First-principles data

tetragonal ordered AlP0.75As0.25 (space group I-42m, #121), +2.4% uniaxial deformation along [001], cell otherwise fixed
functional: r2SCAN meta-GGA
mean nearest-neighbour distance: 2.399 Å
minimum distance from P to its nearest neighbors: 2.388 Å
maximum distance from P to its first-shell neighbors: 2.397 Å